Q: What does ωB97M-V//ωB97X-D3(BJ) give for gaseous IrF3Cl⁺ (cation of: chlorotrifluoroiridium) (remark: a ground state's spin is unsure)?
A: The ground-state spin multiplicity (2S + 1) is 1.

Task: estimate the r²SCAN result for a Ga atom (bonded to 5 O; 3.12 Å from the defect) at an O vacancy (charge +2; the missing O was bonded to 3 In; nearest metals In at 2.3 Å, In at 2.6 Å, In at 2.7 Å, Ga at 2.8 Å and Ga at 3.1 Å) in a-InGaZnO4 (cooling rate 3 K/ps) (remark: not checked against measurements; a learned potential made the glass; without the cell's charged background, about 0.2 eV higher per unit of positive charge; with the core hole its sign may differ).
Answer: initial-state Ga 1s core-level binding energy shift relative to the Ga average in the defect-free film 0.26 eV and Ga 1s binding energy shift in the initial-state approximation, relative to the same atom without the defect 0.08 eV

Task: estimate the PBEsol result for perovskite SrTiO3:Al,F (1 Al_Ti + 1 F_O per 4 f.u.) (lowest arrangement found, stress-free, space group P4, pseudocubic axes a ≤ b ≤ c) (remark: not checked against measurements).
Answer: lattice constant a 3.847 Å, lattice constant b 3.847 Å, lattice parameter c 3.917 Å, V per formula unit 57.96 Å³ and average bond angle at anions shared by neighboring octahedra 174.1 deg

Task: estimate the ωB97M(2)//PBE0-D3(BJ) result for the gas-phase reaction SiH3Cl + HF → SiH3F + HCl (remark: not checked against measurements; the barrier from the reactants' complex may be much higher).
Answer: ΔH^‡ at 298 K for one step, referenced to isolated reactants 110.4 kJ/mol

Q: What does r2SCAN+rVV10 give for wurtzite AlN co-doped with Mg (8.33% of cation sites) and Ge (8.33% of cation sites) (stress-free, one quasi-random Al40Mg4Ge4N48 cell)?
A: The mean Z*⊥(Al), perpendicular to c is 2.54 e, the average Born effective charge of Al, ∥ c is 2.69 e, the mean Z*⊥(Mg), perpendicular to c is 1.81 e, the average Born effective charge of Mg, ∥ c is 1.97 e, the mean Z*⊥(Ge), perpendicular to c is 3.03 e and the average Born effective charge of Ge, ∥ c is 3.17 e.

Q: What does LC-ωPBE-D3(BJ)/SMD//B3LYP-D4 with no outer waters give for the aqueous conversion of [TeCl5]⁻ (distorted square pyramidal, singlet) to [TeCl5(H2O)]⁻ (octahedral, singlet) (balanced by liquid water) (remark: not checked against measurements)?
A: The change in standard Gibbs free energy at 25 °C is 18.5 kJ/mol.

Task: estimate the r2SCAN+rVV10 result for the ligand transfer F* + AlCl(CH3)2 → Cl* + AlF(CH3)2, which hands Cl to a top In atom (originally bonded to 6 F) on InF3 surface with (01-12) orientation (1.17 nm² cell) (remark: the saddle may be that of another motion).
Answer: Bader charge on the reacting In atom in the transition state 2.15 e, Bader charge on the reacting F atom in the transition state -0.83 e, Bader charge on the reacting Al atom in the transition state 2.45 e and Bader charge on the reacting Cl atom in the transition state -0.68 e

Task: estimate the r2SCAN+rVV10 result for PH3 adsorbed on bare Al(111) (coverage 0.91 per nm², intact) (remark: this method missed its lab check).
Answer: adsorption energy, defined as E(adsorbate/surface) − E(surface) − E(free adsorbate) -0.45 eV

Q: What does LDA on r2SCAN+rVV10 geometries give for an unsupported 6-cation-layer (001) slab cleaved from ferroelectric o-ZrO2 (Pca21) (polar axis c, with 1 H2O taken up on each face per 27 Å² cell, faces named by its polarization as cut) (remark: the same calculation in r2SCAN+rVV10 missed its lab check; the film left that phase as it relaxed, and what it became depends on the search; rough, as the bare film leaves this phase)?
A: The energy of adsorption on the initially bare film, per H2O (negative when energetically favoured) is -2.471 eV.

Task: estimate the r²SCAN result for β-Ga2O3 (C2/m) with W on 8.33% of the Ga sites (3.2×10²¹ cm⁻³) (periodic array of neutral dopants, site beside 6 O, at the undoped r2SCAN lattice, site symmetry m, no spin-orbit coupling) (remark: not checked against measurements; dopant states pin the Fermi level, so the carrier count is an estimate).
Answer: atom-projected weight of W at the conduction band edge EC 13 % and CBM exchange splitting ΔEex (minority − majority) 0.020 eV

Q: What does ωB97M-V//PBE0-D3(BJ) give for gaseous RuCl (remark: spin-orbit coupling is treated only roughly)?
A: The EBS(MS = 1/2) − E(S = 3/2) is 61.5 kJ/mol.

Task: estimate the r2SCAN+rVV10 result for Ge(100) slab with O surface coverage of 3.1 atoms per square nanometre, built from the bare p(2×2) surface with buckled dimers (1.28 nm² cell) (remark: a rebuilt layer, which a real surface needn't reach; from a provisional projection).
Answer: mean ICOHP of the intact Ge–Ge back bonds before modification, for surface Ge bonded to 1 O of the added atoms -4.85 eV and mean ICOHP of the intact Ge–Ge back bonds after modification, for surface Ge bonded to 1 added O -4.84 eV

Task: estimate the transition-state theory on r2SCAN+rVV10 result for the reaction C6H13S* + H2 → HexSH + H* at a full inhibitor layer of hexanethiol (bound by HexSH + OH* → C6H13S* + H2O; 4.5 per nm²) on amorphous Al2O3 with 7.2 OH per 100 Å² of surface (1.11 nm² cell, gas at 10 Pa) (remark: this method missed its lab check on layers' densities and losses; an upper limit; one patch of a glass that a learned potential made; the slab has a lower form).
Answer: log10 of the reaction probability at 250 °C -18.8

Task: estimate the LC-ωPBE-D3(BJ)/SMD//B3LYP-D4 with no outer waters result for the aqueous conversion of [Sr(C6H4O2)(H2O)6] (distorted dodecahedral, singlet, ligand bound by 2 phenolic O) to [Sr(C6H5O2)(OH)(H2O)6] (capped square antiprismatic, singlet, ligand bound by 1 phenolic O and 1 phenolic OH, protonated at coordinated phenolic O) (balanced by liquid water; ligand, in any protonation state: catecholate) (remark: not checked against measurements).
Answer: change in standard Gibbs free energy at 25 °C 31.7 kJ/mol

Task: estimate the RPBE on r2SCAN geometries result for Ga on Al's site at the antiphase boundary on (112) in NiAl (space group Pm-3m) (with a shift of 1/2[11-1]) (remark: not checked against measurements).
Answer: segregation energy at the site closest to the fault plane (negative = bound) -0.138 eV

Q: What does rev-vdW-DF2 give for an adlayer of CH3C on Si-terminated tetragonal MoSi2(112) (1.24 nm² cell) (remark: not checked against measurements; the surface itself rearranges; lies above a mixture of thinner and denser layers in rev-vdW-DF2)?
A: The ΔEf per adsorbate at 8.1 nm^-2 vs. CH4(g) and H2(g), mean is 1.96 eV.

Task: estimate the r2SCAN+rVV10 result for pyrrole adsorbed on amorphous SiO2 with 2.1 OSiMe3 and 2.1 OH per nm² (coverage 0.69 per nm², intact) (remark: not checked against measurements; distant slab atoms move, so it may depend on the cell's size; one small patch, and a learned potential made the glass; the surface is metastable, as it has a lower form).
Answer: adsorption energy, defined as E(adsorbate/surface) − E(surface) − E(free adsorbate) -0.60 eV

Q: What does r²SCAN give for AuAl2 (space group Fm-3m) (fluorite-type structure, in shear on (001) along [100], other stresses relaxed) (remark: the structure may change to another form before the highest stress)?
A: The E_strain at shear strain γ = 14.9% is 53.2 meV per atom, the E_strain at shear strain γ = 15.8% is 58.4 meV per atom, the E_strain at shear strain γ = 17.5% is 68.9 meV per atom, the E_strain at shear strain γ = 21% is 90.9 meV per atom, the E_strain at shear strain γ = 23.2% is 104.6 meV per atom and the E_strain at shear strain γ = 24.5% is 112.5 meV per atom.

Task: estimate the r²SCAN result for the Ti_{Ga} defect in GaAs (net spin 1 μB at charge 0 and 2 μB at charge -1) (remark: one charge would lose its carrier to a band; such energies were too low in their lab check).
Answer: vertical transition energy for radiative hole capture, initial charge state -1 0.92 eV

Task: estimate the CCSD(T)//PBE0-D3(BJ) result for the gas-phase reaction Te(OEt)2 → TeH(OEt) + MeCHO (remark: not checked against measurements).
Answer: ΔH_rxn at 298 K 47.0 kJ/mol

Q: What does r²SCAN give for a Ga atom (bonded to 4 O; 2.87 Å from the defect) at interstitial H (charge -1; as H on metal; nearest metals Zn at 1.7 Å, In at 1.9 Å, Zn at 2.7 Å, Ga at 2.9 Å and Zn at 3.4 Å) in amorphous indium gallium zinc oxide with an atomic ratio of In:Ga:Zn = 1:1:2 (remark: not checked against measurements; a learned potential made the glass; usually not the lowest form at this charge; includes a lasting rearrangement of the glass; without the cell's charged background, about 0.2 eV higher per unit of positive charge; with the core hole its sign may differ)?
A: The initial-state Ga 1s core-level binding energy shift relative to the Ga average in the defect-free film is 0.07 eV and the Ga 1s binding energy shift in the initial-state approximation, relative to the same atom without the defect is 0.18 eV.

Task: estimate the LAK on r2SCAN geometries result for a Zn atom (bonded to 3 O; 3.69 Å from the defect) at an O vacancy holding one H (charge -1; as H on metal; the missing O was bonded to 4 Zn; nearest metals Zn at 1.7 Å, Zn at 2.1 Å, Zn at 2.2 Å, Zn at 2.7 Å and Ga at 3.1 Å) in amorphous oxide of Ga and Zn in the atomic ratio 1:5 (remark: such values missed their lab check; a learned potential made the glass; it may ionize in a larger cell; metals trap two of the electrons, and in HSE06 such forms are almost never as stable as charge +1).
Answer: C_Q (e²qQ/h) of ⁶⁷Zn 48.4 MHz

Task: estimate the HISS result for a Si dangling bond (backed by two Si and one O) near the interface of HfO2/SiO2 on Si(001) (0.6 Å into the Si from interface 1, the upper (001) face of Si against SiO2, total charge 0, reaction: Si-H + H2O → Si-OH + H2) (remark: one path at one site in one model; the molecule starts bonded to another atom; not checked against measurements).
Answer: energy barrier from the initial state to the transition state 3.61 eV

Task: estimate the transition-state theory on r2SCAN-D4//PBE0-D3(BJ) result for the gas-phase reaction SeHF → Se + HF (remark: not checked against measurements; the products need a change of spin).
Answer: lg(k∞/s⁻¹) at T = 200 °C -7.5, lg(k∞/s⁻¹) at T = 300 °C -3.8 and lg(k∞/s⁻¹) at T = 400 °C -1.3